Computed values

r²SCAN+U gives K2FeAlO4 (I-4) a bulk modulus K of 67 GPa.